Relaxed structures from a DFT study of C at the coincidence interface of Cu(111) with Si-terminated 3C-SiC(111)

They can include metastable forms and reference structures, such as a clean host or a free molecule. Learned potentials proposed many of the starting structures, and made any amorphous part.

A periodic cell (C37Cu91Si36), relaxed in r2SCAN with the first 31 atoms held:
164
Lattice="8.8487 2.1895 0 -6.3205 6.5684 0 0 0 24.6907" pbc="T T T"
Si -6.311 6.565 21.035
Si -2.102 2.193 21.056
Si 0.854 2.906 21.062
Si 3.801 3.646 21.059
Si -4.214 4.379 21.062
Si -1.255 5.106 21.078
Si 1.691 5.828 21.056
Si -3.354 7.295 21.056
Si -0.404 8.031 21.062
C 4.23 1.941 21.624
C 2.111 4.128 21.624
C 5.064 4.869 21.624
C 1.278 1.195 21.674
C 7.186 2.686 21.674
C -0.829 3.401 21.689
C -2.945 5.589 21.689
C 0.008 6.327 21.689
C 2.941 7.057 21.674
Cu 1.317 2.078 23.549
Cu -1.25 2.238 23.498
Cu 6.401 2.279 23.549
Cu -0.014 4.308 23.487
Cu -2.566 4.429 23.487
Cu -3.741 6.535 23.498
Cu 1.226 6.544 23.498
Cu -6.311 6.565 23.499
Cu -1.185 6.579 23.487
Cu 3.686 6.581 23.549
Cu 3.895 2.175 23.578
Cu 2.481 4.3 23.578
Cu 5.029 4.463 23.578
Cu -0.007 1.452 0.894
Cu 2.558 1.458 0.903
Cu 5.099 1.456 0.896
Cu -1.278 3.65 0.868
Cu 1.256 3.62 0.896
Cu 3.803 3.648 0.91
Cu 6.321 3.663 0.903
Cu 0.018 5.814 0.868
Cu 2.529 5.82 0.904
Cu -5.043 5.854 0.893
Cu -2.503 5.855 0.867
Cu 5.052 5.866 0.895
Cu 1.287 8.014 0.894
Cu 0.003 2.914 2.944
Cu -3.775 5.119 2.943
Cu -1.25 5.107 2.929
Cu -2.504 7.296 2.949
Cu 0.023 7.289 2.943
Cu 1.279 0.729 2.953
Cu -2.519 2.925 2.95
Cu 2.54 2.914 2.957
Cu 5.074 2.916 2.957
Cu 7.599 2.917 2.954
Cu 1.274 5.1 2.951
Cu 3.806 5.112 2.958
Cu 2.544 7.298 2.954
Cu -1.247 2.193 5.008
Cu 1.28 2.186 5.001
Cu 3.814 2.183 5
Cu 6.342 2.187 5.001
Cu -2.509 4.385 5.003
Cu 0.012 4.373 5.004
Cu 2.542 4.374 5
Cu 5.076 4.381 5
Cu -6.301 6.567 5.007
Cu -3.769 6.566 5.005
Cu -1.236 6.562 5.003
Cu 1.282 6.563 5.007
Cu 3.811 6.568 4.999
Cu 3.815 3.645 7.037
Cu -5.032 5.837 7.05
Cu 1.288 8.024 7.05
Cu 0.02 1.457 7.051
Cu 2.557 1.452 7.055
Cu 5.092 1.455 7.059
Cu 1.278 3.636 7.059
Cu -1.255 3.652 7.073
Cu 6.343 3.655 7.055
Cu -2.494 5.846 7.073
Cu 0.027 5.823 7.072
Cu 2.545 5.831 7.055
Cu 5.075 5.848 7.06
Cu 1.278 0.737 9.095
Cu -2.511 2.938 9.14
Cu -0.016 2.905 9.117
Cu 2.501 2.888 9.109
Cu 5.131 2.885 9.109
Cu 7.604 2.901 9.095
Cu -3.754 5.146 9.115
Cu 1.275 5.086 9.139
Cu 3.821 5.162 9.109
Cu -2.48 7.292 9.139
Cu 0.054 7.264 9.117
Cu 2.569 7.298 9.095
Cu -1.238 5.106 9.165
C 3.816 3.643 10.3
Cu -6.299 6.564 11.119
Cu -1.255 2.149 11.187
Cu 6.339 2.108 11.207
Cu 1.224 2.227 11.208
Cu -3.793 6.597 11.183
Cu 1.328 6.568 11.182
Cu 3.886 6.599 11.203
Cu -2.494 4.418 11.26
Cu -0.015 4.362 11.262
Cu -1.209 6.537 11.26
Cu 3.76 2.091 11.44
Cu 5.191 4.374 11.433
Cu 2.499 4.471 11.434
Si 0.834 2.924 13.445
Si -4.189 4.388 13.445
Si -1.255 5.105 13.426
Si -6.312 6.565 13.449
Si -0.41 8.006 13.446
Si 2.945 0.74 13.455
Si 6.747 4.357 13.455
Si 1.713 5.84 13.453
Si 3.801 3.647 13.581
C 1.264 1.221 14.115
C 4.229 1.936 14.135
C 7.169 2.661 14.116
C -0.849 3.402 14.109
C 2.106 4.131 14.136
C 5.069 4.872 14.135
C -2.933 5.606 14.108
C 0.017 6.309 14.108
C 2.969 7.055 14.115
Si 1.269 1.216 16.005
Si 4.224 1.941 16.035
Si 7.171 2.668 16.006
Si -0.839 3.401 16.006
Si 2.113 4.132 16.035
Si 5.067 4.865 16.035
Si -2.939 5.598 16.005
Si 0.013 6.318 16.005
Si 2.963 7.054 16.005
C -0.416 1.7 16.631
C 2.535 2.427 16.644
C 5.49 3.16 16.644
C -2.519 3.897 16.64
C 0.424 4.616 16.64
C 3.378 5.352 16.644
C -4.624 6.082 16.631
C -1.671 6.805 16.64
C 1.275 7.535 16.631
Si -0.414 1.701 18.523
Si 2.537 2.427 18.538
Si 5.489 3.161 18.538
Si -2.521 3.894 18.54
Si 0.428 4.615 18.539
Si 3.377 5.35 18.538
Si -4.625 6.079 18.523
Si -1.672 6.808 18.539
Si 1.273 7.537 18.523
C 3.801 3.646 19.148
C -6.311 6.565 19.142
C -2.092 2.19 19.153
C 0.849 2.909 19.156
C -4.21 4.382 19.156
C -1.255 5.106 19.171
C 1.689 5.838 19.153
C -3.362 7.288 19.154
C -0.404 8.026 19.156

A periodic cell (C37Cu91Si36), relaxed in r2SCAN with the first 31 atoms held:
164
Lattice="8.8487 2.1895 0 -6.3205 6.5684 0 0 0 24.6907" pbc="T T T"
Si -6.311 6.565 21.035
Si -2.102 2.193 21.056
Si 0.854 2.906 21.062
Si 3.801 3.646 21.059
Si -4.214 4.379 21.062
Si -1.255 5.106 21.078
Si 1.691 5.828 21.056
Si -3.354 7.295 21.056
Si -0.404 8.031 21.062
C 4.23 1.941 21.624
C 2.111 4.128 21.624
C 5.064 4.869 21.624
C 1.278 1.195 21.674
C 7.186 2.686 21.674
C -0.829 3.401 21.689
C -2.945 5.589 21.689
C 0.008 6.327 21.689
C 2.941 7.057 21.674
Cu 1.317 2.078 23.549
Cu -1.25 2.238 23.498
Cu 6.401 2.279 23.549
Cu -0.014 4.308 23.487
Cu -2.566 4.429 23.487
Cu -3.741 6.535 23.498
Cu 1.226 6.544 23.498
Cu -6.311 6.565 23.499
Cu -1.185 6.579 23.487
Cu 3.686 6.581 23.549
Cu 3.895 2.175 23.578
Cu 2.481 4.3 23.578
Cu 5.029 4.463 23.578
Cu 0.006 1.466 0.896
Cu 2.57 1.476 0.9
Cu 5.111 1.472 0.894
Cu 1.267 3.635 0.894
Cu -1.266 3.663 0.867
Cu 3.813 3.664 0.914
Cu 6.333 3.678 0.9
Cu 0.027 5.828 0.873
Cu 2.537 5.834 0.901
Cu -5.029 5.869 0.896
Cu -2.493 5.869 0.872
Cu 5.062 5.882 0.898
Cu 1.298 8.028 0.892
Cu 0.029 2.945 2.943
Cu 7.624 2.947 2.948
Cu -2.499 2.954 2.945
Cu -1.233 5.126 2.938
Cu 1.297 5.128 2.95
Cu -2.479 7.328 2.943
Cu 0.044 7.315 2.944
Cu 2.567 7.328 2.949
Cu 1.312 0.761 2.953
Cu 2.562 2.948 2.958
Cu 5.096 2.952 2.955
Cu -3.754 5.148 2.96
Cu 3.823 5.147 2.964
Cu 0.066 0.051 4.995
Cu -1.214 2.247 4.991
Cu 1.313 2.233 5.006
Cu 3.837 2.235 4.993
Cu 6.375 2.232 4.979
Cu -2.483 4.414 5.025
Cu 0.05 4.414 5.013
Cu 2.576 4.415 5.014
Cu 5.091 4.436 5.005
Cu -3.722 6.615 5.013
Cu -1.209 6.587 4.996
Cu 1.32 6.597 5.001
Cu 3.836 6.622 5.018
Cu 5.057 1.473 7.012
Cu 6.375 3.8 7.028
Cu 1.387 8.048 7.023
Cu 0.074 1.537 7.051
Cu 2.583 1.518 7.069
Cu -1.202 3.728 7.094
Cu 1.33 3.695 7.085
Cu 3.839 3.71 7.092
Cu -4.978 5.903 7.056
Cu -2.463 5.888 7.089
Cu 0.074 5.864 7.084
Cu 2.6 5.871 7.076
Cu 5.102 5.917 7.093
C 6.354 2.265 8.161
Cu 1.367 0.813 9.114
Cu -3.705 5.207 9.141
Cu 2.649 7.35 9.12
Cu -2.481 3.033 9.192
Cu 0.066 3 9.15
Cu 2.597 2.979 9.174
Cu 7.745 3.042 9.184
Cu 1.357 5.13 9.165
Cu -1.19 5.166 9.189
Cu 3.852 5.194 9.179
Cu 0.119 7.259 9.225
Cu -2.433 7.376 9.166
Cu 5.055 3.06 9.304
Cu 0.106 0.048 11.152
Cu -1.221 2.256 11.239
Cu 1.281 2.291 11.206
Cu 1.436 6.572 11.212
Cu -3.699 6.71 11.184
Cu 3.951 6.665 11.204
Cu 6.424 2.213 11.294
Cu 2.645 4.435 11.327
Cu -2.424 4.5 11.279
Cu 0.077 4.454 11.281
Cu -1.152 6.642 11.304
Cu 3.85 2.259 11.382
Cu 5.153 4.471 11.426
Si -1.265 5.09 13.441
Si 0.83 2.914 13.456
Si 3.783 3.637 13.482
Si 6.746 4.34 13.471
Si -4.194 4.365 13.461
Si 1.693 5.823 13.456
Si -3.383 7.291 13.459
Si -0.435 7.994 13.473
Si 2.527 8.732 13.462
C 1.255 1.207 14.115
C 4.207 1.93 14.126
C 7.16 2.642 14.124
C -0.852 3.389 14.12
C 2.099 4.122 14.125
C 5.062 4.846 14.118
C -2.945 5.588 14.118
C 0 6.299 14.121
C 2.961 7.033 14.118
Si 1.262 1.207 16.007
Si 4.211 1.934 16.022
Si 7.163 2.656 16.014
Si -0.844 3.391 16.015
Si 2.107 4.124 16.02
Si 5.06 4.85 16.021
Si -2.947 5.586 16.012
Si 0.001 6.308 16.015
Si 2.957 7.04 16.008
C -0.423 1.688 16.634
C 2.526 2.42 16.641
C 5.481 3.148 16.641
C -2.528 3.883 16.642
C 0.42 4.607 16.644
C 3.374 5.339 16.639
C -4.633 6.072 16.633
C -1.682 6.799 16.643
C 1.269 7.524 16.634
Si -0.418 1.694 18.525
Si 2.533 2.422 18.535
Si 5.483 3.155 18.536
Si -2.526 3.887 18.54
Si 0.424 4.61 18.54
Si 3.375 5.342 18.535
Si -4.63 6.074 18.524
Si -1.678 6.804 18.54
Si 1.27 7.531 18.525
C 3.797 3.64 19.148
C 2.533 8.749 19.145
C -2.097 2.184 19.154
C 0.845 2.903 19.157
C -1.259 5.101 19.172
C 1.687 5.833 19.154
C 4.635 6.566 19.156
C -3.367 7.285 19.154
C -0.408 8.021 19.156

A periodic cell (C37Cu91Si36), relaxed in r2SCAN with the first 31 atoms held:
164
Lattice="8.8487 2.1895 0 -6.3205 6.5684 0 0 0 24.6907" pbc="T T T"
Si -6.311 6.565 21.035
Si -2.102 2.193 21.056
Si 0.854 2.906 21.062
Si 3.801 3.646 21.059
Si -4.214 4.379 21.062
Si -1.255 5.106 21.078
Si 1.691 5.828 21.056
Si -3.354 7.295 21.056
Si -0.404 8.031 21.062
C 4.23 1.941 21.624
C 2.111 4.128 21.624
C 5.064 4.869 21.624
C 1.278 1.195 21.674
C 7.186 2.686 21.674
C -0.829 3.401 21.689
C -2.945 5.589 21.689
C 0.008 6.327 21.689
C 2.941 7.057 21.674
Cu 1.317 2.078 23.549
Cu -1.25 2.238 23.498
Cu 6.401 2.279 23.549
Cu -0.014 4.308 23.487
Cu -2.566 4.429 23.487
Cu -3.741 6.535 23.498
Cu 1.226 6.544 23.498
Cu -6.311 6.565 23.499
Cu -1.185 6.579 23.487
Cu 3.686 6.581 23.549
Cu 3.895 2.175 23.578
Cu 2.481 4.3 23.578
Cu 5.029 4.463 23.578
Cu 0.002 1.455 0.892
Cu 2.57 1.461 0.906
Cu 5.109 1.46 0.9
Cu 1.269 3.62 0.898
Cu -1.267 3.653 0.869
Cu 3.814 3.653 0.911
Cu 6.329 3.667 0.901
Cu 0.03 5.815 0.868
Cu 2.539 5.822 0.898
Cu -5.034 5.858 0.89
Cu -2.492 5.86 0.873
Cu 5.06 5.87 0.898
Cu 1.295 8.016 0.895
Cu 1.3 0.739 2.948
Cu -2.503 2.938 2.946
Cu 0.028 2.919 2.945
Cu 7.614 2.92 2.948
Cu -3.76 5.135 2.948
Cu -1.228 5.112 2.934
Cu 1.301 5.105 2.945
Cu 2.565 7.302 2.945
Cu 2.571 2.921 2.964
Cu 5.097 2.925 2.96
Cu 3.824 5.12 2.959
Cu -2.481 7.304 2.965
Cu 0.04 7.287 2.95
Cu -1.225 2.203 4.978
Cu 1.327 2.2 5
Cu 3.86 2.196 5.026
Cu 6.369 2.177 5.001
Cu -2.495 4.407 5
Cu 0.056 4.391 4.994
Cu 2.577 4.378 5.013
Cu 5.09 4.393 5.001
Cu -6.267 6.567 4.986
Cu -3.741 6.592 5.018
Cu -1.21 6.564 5.029
Cu 1.319 6.563 5.005
Cu 3.838 6.578 5.006
Cu 0.113 1.427 7.011
Cu 6.3 3.624 7.025
Cu -1.21 3.755 7.025
Cu 1.335 8.004 7.047
Cu 2.609 1.472 7.084
Cu 5.122 1.461 7.1
Cu 3.835 3.648 7.099
Cu 1.341 3.656 7.084
Cu -4.982 5.839 7.053
Cu 2.593 5.828 7.069
Cu -2.466 5.872 7.096
Cu 0.079 5.856 7.09
Cu 5.09 5.86 7.079
C -1.213 2.22 8.151
Cu 1.361 0.739 9.124
Cu -3.726 5.159 9.141
Cu 2.623 7.276 9.105
Cu 7.635 2.809 9.172
Cu 2.639 2.911 9.197
Cu 5.115 2.913 9.212
Cu 0.154 2.958 9.236
Cu -1.187 5.134 9.203
Cu 1.356 5.095 9.161
Cu 3.841 5.103 9.17
Cu -2.427 7.318 9.175
Cu 0.085 7.263 9.158
Cu -2.566 2.992 9.252
Cu -6.219 6.53 11.142
Cu -1.215 2.142 11.243
Cu 1.426 6.523 11.192
Cu -3.704 6.636 11.194
Cu 3.97 6.572 11.186
Cu 6.415 2.105 11.251
Cu 1.333 2.203 11.264
Cu -2.423 4.422 11.304
Cu 0.093 4.371 11.314
Cu 2.64 4.377 11.331
Cu -1.146 6.552 11.295
Cu 3.887 2.181 11.394
Cu 5.151 4.358 11.382
Si -1.265 5.104 13.448
Si 2.932 0.739 13.461
Si 0.829 2.937 13.468
Si 3.793 3.647 13.481
Si -4.196 4.378 13.453
Si 6.748 4.359 13.466
Si 1.692 5.837 13.459
Si -0.438 8.002 13.466
Si 2.523 8.752 13.456
C 1.25 1.223 14.117
C 4.206 1.94 14.125
C 7.155 2.656 14.118
C -0.854 3.404 14.129
C 2.107 4.138 14.127
C 5.064 4.861 14.118
C -2.947 5.603 14.117
C 0.003 6.311 14.125
C 2.96 7.05 14.111
Si 1.26 1.218 16.009
Si 4.211 1.942 16.022
Si 7.161 2.665 16.009
Si -0.845 3.403 16.018
Si 2.111 4.135 16.023
Si 5.061 4.86 16.018
Si -2.947 5.596 16.012
Si 0.003 6.317 16.016
Si 2.957 7.051 16.004
C -0.425 1.697 16.634
C 2.527 2.429 16.641
C 5.48 3.157 16.64
C -2.528 3.893 16.643
C 0.423 4.615 16.646
C 3.376 5.35 16.64
C -4.634 6.082 16.631
C -1.681 6.808 16.643
C 1.27 7.534 16.634
Si -0.418 1.699 18.525
Si 2.533 2.428 18.535
Si 5.483 3.16 18.535
Si -2.526 3.893 18.54
Si 0.425 4.615 18.541
Si 3.376 5.349 18.535
Si -4.63 6.079 18.523
Si -1.677 6.808 18.54
Si 1.27 7.536 18.524
C 3.797 3.645 19.148
C -6.315 6.565 19.145
C -2.097 2.189 19.154
C 0.845 2.908 19.157
C -4.213 4.382 19.157
C -1.258 5.105 19.172
C 1.687 5.838 19.154
C -3.366 7.289 19.154
C -0.408 8.025 19.156

A periodic cell (C37Cu91Si36), relaxed in r2SCAN with the first 31 atoms held:
164
Lattice="8.8487 2.1895 0 -6.3205 6.5684 0 0 0 24.6907" pbc="T T T"
Si -6.311 6.565 21.035
Si -2.102 2.193 21.056
Si 0.854 2.906 21.062
Si 3.801 3.646 21.059
Si -4.214 4.379 21.062
Si -1.255 5.106 21.078
Si 1.691 5.828 21.056
Si -3.354 7.295 21.056
Si -0.404 8.031 21.062
C 4.23 1.941 21.624
C 2.111 4.128 21.624
C 5.064 4.869 21.624
C 1.278 1.195 21.674
C 7.186 2.686 21.674
C -0.829 3.401 21.689
C -2.945 5.589 21.689
C 0.008 6.327 21.689
C 2.941 7.057 21.674
Cu 1.317 2.078 23.549
Cu -1.25 2.238 23.498
Cu 6.401 2.279 23.549
Cu -0.014 4.308 23.487
Cu -2.566 4.429 23.487
Cu -3.741 6.535 23.498
Cu 1.226 6.544 23.498
Cu -6.311 6.565 23.499
Cu -1.185 6.579 23.487
Cu 3.686 6.581 23.549
Cu 3.895 2.175 23.578
Cu 2.481 4.3 23.578
Cu 5.029 4.463 23.578
Cu -0.027 1.487 0.895
Cu 2.538 1.493 0.907
Cu 5.081 1.488 0.901
Cu -1.298 3.684 0.868
Cu 1.237 3.654 0.896
Cu 3.784 3.681 0.911
Cu 6.3 3.696 0.902
Cu -0.004 5.848 0.873
Cu -5.064 5.888 0.895
Cu -2.525 5.888 0.872
Cu 2.507 5.855 0.904
Cu 5.028 5.9 0.897
Cu 1.265 8.046 0.898
Cu -2.562 2.995 2.947
Cu -0.037 2.985 2.945
Cu -1.296 5.172 2.942
Cu 1.231 5.165 2.95
Cu 1.236 0.795 2.955
Cu 2.505 2.983 2.955
Cu 5.039 2.983 2.96
Cu 7.558 2.981 2.951
Cu -3.821 5.185 2.953
Cu 3.764 5.178 2.962
Cu -2.543 7.362 2.952
Cu -0.015 7.351 2.957
Cu 2.504 7.36 2.961
Cu -0.045 0.088 5.01
Cu -1.313 2.288 4.988
Cu 1.225 2.291 4.988
Cu 3.759 2.287 5.003
Cu 6.285 2.275 5.007
Cu -2.582 4.478 5.017
Cu -0.055 4.478 5.018
Cu 2.475 4.474 5
Cu 5.013 4.48 5.004
Cu 1.22 6.649 5.025
Cu -3.83 6.67 5.006
Cu -1.303 6.658 5.018
Cu 3.749 6.661 5.024
Cu -0.04 1.598 7.006
Cu 2.48 1.603 7.045
Cu 3.714 3.795 7.039
Cu 6.259 3.776 7.033
Cu 5.01 1.578 7.073
Cu -1.343 3.759 7.069
Cu 1.198 3.783 7.064
Cu -5.104 5.967 7.06
Cu -2.59 5.964 7.073
Cu -0.066 5.972 7.121
Cu 2.472 5.956 7.085
Cu 4.995 5.96 7.113
Cu 1.202 8.13 7.073
Cu 4.92 3.109 9.026
Cu 7.574 3.106 8.995
Cu 1.198 0.912 9.076
Cu -0.068 3.086 9.107
Cu 2.455 3.092 9.128
Cu -1.365 5.206 9.114
Cu -2.623 7.462 9.1
Cu 2.475 7.456 9.107
Cu -2.624 3.017 9.197
Cu -3.857 5.276 9.15
Cu 1.192 5.265 9.153
Cu 3.705 5.279 9.195
Cu -0.098 7.501 9.248
Cu 6.269 2.892 10.971
Cu -0.118 0.23 11.119
Cu 1.188 2.438 11.161
Cu 3.784 2.366 11.25
Cu -0.093 4.629 11.245
Cu -1.57 6.528 11.156
Cu 1.242 6.738 11.219
Cu -3.958 6.834 11.182
Cu -1.243 2.538 11.257
Cu -2.712 4.499 11.27
Cu 2.422 4.563 11.324
Cu 3.692 6.831 11.256
Cu 4.848 4.678 11.454
C -0.326 7.8 11.69
Si -6.268 6.539 13.447
Si -3.345 7.275 13.449
Si 0.854 2.897 13.452
Si 3.807 3.612 13.471
Si -4.166 4.34 13.45
Si 6.774 4.322 13.469
Si -1.233 5.073 13.45
Si 1.705 5.822 13.461
Si -0.376 7.965 13.524
C 1.296 1.199 14.115
C 4.248 1.911 14.114
C 7.205 2.628 14.12
C -0.825 3.37 14.124
C 2.125 4.11 14.109
C 5.088 4.823 14.114
C -2.917 5.57 14.107
C 2.991 7.023 14.104
C 0.027 6.27 14.159
Si 1.289 1.198 16.006
Si 4.236 1.922 16.014
Si 7.196 2.647 16.009
Si -0.822 3.377 16.018
Si 2.127 4.113 16.015
Si 5.081 4.836 16.017
Si -2.923 5.573 16.008
Si 0.025 6.286 16.029
Si 2.979 7.031 16.003
C -0.397 1.677 16.638
C 2.552 2.411 16.638
C 5.506 3.136 16.635
C -2.509 3.871 16.639
C 3.394 5.33 16.633
C -4.611 6.062 16.628
C -1.662 6.788 16.644
C 1.292 7.512 16.634
C 0.443 4.588 16.654
Si -0.403 1.687 18.527
Si 2.547 2.417 18.534
Si 5.497 3.148 18.532
Si -2.514 3.88 18.538
Si 0.438 4.599 18.544
Si 3.387 5.337 18.532
Si -4.617 6.067 18.522
Si -1.666 6.797 18.539
Si 1.283 7.524 18.525
C 3.81 3.635 19.146
C -6.303 6.553 19.145
C -2.085 2.178 19.153
C 0.858 2.896 19.16
C -4.203 4.371 19.154
C -1.248 5.094 19.172
C 1.698 5.826 19.154
C -3.356 7.279 19.154
C -0.397 8.015 19.156

A periodic cell (C37Cu91Si36), relaxed in r2SCAN with the first 31 atoms held:
164
Lattice="8.8487 2.1895 0 -6.3205 6.5684 0 0 0 24.6907" pbc="T T T"
Si -6.311 6.565 21.035
Si -2.102 2.193 21.056
Si 0.854 2.906 21.062
Si 3.801 3.646 21.059
Si -4.214 4.379 21.062
Si -1.255 5.106 21.078
Si 1.691 5.828 21.056
Si -3.354 7.295 21.056
Si -0.404 8.031 21.062
C 4.23 1.941 21.624
C 2.111 4.128 21.624
C 5.064 4.869 21.624
C 1.278 1.195 21.674
C 7.186 2.686 21.674
C -0.829 3.401 21.689
C -2.945 5.589 21.689
C 0.008 6.327 21.689
C 2.941 7.057 21.674
Cu 1.317 2.078 23.549
Cu -1.25 2.238 23.498
Cu 6.401 2.279 23.549
Cu -0.014 4.308 23.487
Cu -2.566 4.429 23.487
Cu -3.741 6.535 23.498
Cu 1.226 6.544 23.498
Cu -6.311 6.565 23.499
Cu -1.185 6.579 23.487
Cu 3.686 6.581 23.549
Cu 3.895 2.175 23.578
Cu 2.481 4.3 23.578
Cu 5.029 4.463 23.578
Cu -0.01 1.5 0.892
Cu 2.555 1.506 0.902
Cu 5.098 1.502 0.9
Cu -1.283 3.697 0.864
Cu 1.252 3.668 0.897
Cu 3.8 3.693 0.911
Cu 6.318 3.707 0.899
Cu -5.049 5.902 0.892
Cu -2.509 5.901 0.868
Cu 0.013 5.86 0.872
Cu 2.523 5.866 0.904
Cu 5.045 5.912 0.891
Cu 1.282 8.06 0.898
Cu 1.268 0.824 2.946
Cu -2.528 3.017 2.939
Cu -0.008 3.011 2.943
Cu 7.59 3.01 2.949
Cu -3.791 5.208 2.944
Cu -1.263 5.198 2.931
Cu -2.512 7.386 2.947
Cu 2.536 3.006 2.954
Cu 5.072 3.007 2.96
Cu 1.267 5.192 2.954
Cu 3.799 5.202 2.956
Cu 0.02 7.379 2.954
Cu 2.534 7.386 2.959
Cu 0.007 0.134 4.998
Cu -1.268 2.332 4.999
Cu 1.261 2.328 4.987
Cu 3.812 2.322 4.997
Cu 6.344 2.322 5.009
Cu -2.531 4.518 4.998
Cu -0.01 4.52 5.003
Cu 2.534 4.504 4.998
Cu 5.067 4.518 4.999
Cu -3.787 6.703 4.994
Cu -1.252 6.7 5.005
Cu 1.273 6.691 5.031
Cu 3.791 6.692 5.015
Cu -0.009 1.639 7.03
Cu 2.536 1.647 7.016
Cu 1.241 3.836 7.036
Cu 3.817 3.836 7.045
Cu -5.052 6.002 7.043
Cu 5.091 1.649 7.056
Cu -1.284 3.841 7.065
Cu 6.326 3.836 7.063
Cu -2.521 6.023 7.055
Cu -0.004 6.021 7.097
Cu 2.531 5.98 7.092
Cu 5.058 6.02 7.079
Cu 1.287 8.196 7.066
Cu 1.204 0.912 9.047
Cu 2.527 3.272 9.039
Cu -0.056 3.148 9.093
Cu 7.567 3.128 9.105
Cu 5.088 3.171 9.143
Cu -3.778 5.323 9.125
Cu -2.44 7.507 9.076
Cu 2.539 7.479 9.112
Cu -2.542 3.148 9.159
Cu -1.267 5.327 9.161
Cu 1.241 5.331 9.164
Cu 3.822 5.349 9.175
Cu 0.032 7.518 9.151
C 2.523 1.746 10.161
Cu -0.003 0.205 11.129
Cu -1.322 2.387 11.201
Cu 1.135 2.536 11.193
Cu 1.291 6.801 11.229
Cu 3.841 6.818 11.244
Cu 6.325 2.398 11.257
Cu 3.818 2.59 11.294
Cu -2.517 4.642 11.293
Cu -0.066 4.644 11.259
Cu 2.509 4.698 11.319
Cu -3.77 6.778 11.252
Cu -1.241 6.84 11.291
Cu 5.084 4.66 11.435
Si -0.424 7.965 13.445
Si 2.543 8.709 13.438
Si 0.834 2.89 13.468
Si 3.801 3.61 13.485
Si 6.754 4.323 13.463
Si -1.247 5.06 13.453
Si 1.706 5.809 13.452
Si 4.674 6.523 13.473
Si -3.355 7.219 13.514
C 1.274 1.179 14.107
C 4.218 1.896 14.124
C 7.17 2.618 14.102
C -0.842 3.36 14.131
C 2.112 4.102 14.118
C 5.072 4.817 14.129
C 0.016 6.277 14.12
C 2.977 7.016 14.111
C -2.92 5.534 14.159
Si 1.275 1.186 16.006
Si 4.222 1.912 16.022
Si 7.172 2.636 16
Si -0.836 3.37 16.019
Si 2.117 4.108 16.016
Si 5.069 4.83 16.026
Si -2.931 5.554 16.037
Si 0.014 6.29 16.014
Si 2.969 7.024 16.006
C -0.413 1.666 16.63
C 2.536 2.404 16.638
C 5.491 3.127 16.638
C 0.429 4.589 16.644
C 3.383 5.324 16.639
C -4.621 6.054 16.636
C -1.669 6.78 16.648
C 1.28 7.508 16.63
C -2.517 3.855 16.659
Si -0.411 1.681 18.524
Si 2.538 2.412 18.533
Si 5.49 3.143 18.535
Si -2.519 3.872 18.548
Si 0.43 4.599 18.54
Si 3.38 5.333 18.535
Si -4.624 6.063 18.526
Si -1.67 6.793 18.542
Si 1.276 7.521 18.523
C 3.803 3.631 19.147
C 2.539 8.739 19.145
C 0.85 2.893 19.156
C 6.758 4.36 19.157
C -1.254 5.09 19.174
C 1.691 5.824 19.153
C 4.64 6.556 19.159
C -3.361 7.275 19.154
C -0.402 8.011 19.157
